Simulation summary

crystal & space group & case & theory & remark & result \\
\hline
Cd4ZnHgS4Se2 & Cm & - & DFT-LDA & - & cell volume per atom 23.8 Å³/atom \\
Mg3BN3 & P4/mmm & Sb substituting for B, 1 in 8 & rSCAN & doubtful: the moment doesn't fit the electron count, so bands are partly filled on this k-mesh & net spin magnetization integrated over the cell 0.942 μB; largest atomic spin magnetic moment 0.163 μB \\
InGaSe$_{3}$ & #12 & - & HSE03 & - & calculated energy gap 1.31 eV \\
Hf$_{3}$PTe$_{3}$ & #11 & neutral tellurium self-interstitial, 28-site supercell & HISS & - & density of states N(E) averaged over approximately E$_{F}$ ± 0.4 eV 0.261 states/eV per atom \\
Al$_{3}$PAsSb & #20 & magnesium on the aluminum site (next to 2 P and 2 Sb), substituted fraction x = 1/12 & HSE & - & calculated maximum gap around the Fermi energy 1.540 eV; calculated E$_{gap}$ (HOMO-LUMO) 0.000 eV \\
HfTi$_{2}$Mo$_{9}$ & #71 & - & r²SCAN+SOC & - & heat of formation -0.11 eV/atom \\
Pb$_{4}$SeTe$_{2}$S & #65 & - & HSE & - & calculated energy gap 0.52 eV \\
F₆Na₂Th & P3̄1m, trigonal & - & GGA-PBEsol & doubtful & reciprocal of the direction-averaged inverse hole effective mass 7.955 mₑ \\